reaction Mo((CH3)3CN)2(C2H5)Cl* → Mo((CH3)3CN)2Cl* + C2H5* on Mo(110); harmonic transition-state theory on rev-vdW-DF2 (remark: this method missed its lab check on barriers; an earlier saddle may be higher); common logarithm of the rate constant of the back reaction in s⁻¹ per site, at 300 °C and unit coverages 6.9